First-principles data

Crystal; System; Theory; Remark; Isotropic O-17 hyperfine coupling of the atom with the most spin (charge state +1) [MHz]
interstitial oxygen near the interface between amorphous HfO2 and the underlying amorphous InGa3Zn2O8; 0.7 Å from interface 1 in a-HfO2, bonded to 2 O for q = +2 and to 2 Hf + 2 Zn for q = -2; HSE06; "one site in one model; this method missed its lab check"; -51.8